Calculated properties

compound; symmetry; functional; effective mass of electrons [m0]
Ba4 N4 Zr1; P1̄; r2SCAN; 0.80
AcI3; P63/m; r2SCAN+rVV10; 0.69
Be1 Na2 S4 Si1; I4̄; r2SCAN; 0.68
CaGe2VO6; C2/c; r2SCAN+U; 0.48
beta-Li₃N; -; r2SCAN; 0.37
Rb2CmTe3O12; C2/m; r2SCAN; 12.00
defect chalcopyrite ZnAl₂Te₄; -; r2SCAN+rVV10; 0.41
Pd3 S8 V2; Pbam; r2SCAN; 1.20